Calculated properties

1. Ag2CuIn4 in C2/m: LDA (remark: doubtful: it includes the strain energy of another functional's geometry) formation energy -0.02 eV/atom
2. Cd4MgS3Te2 in Cm: PBEsol formation energy -0.61 eV/atom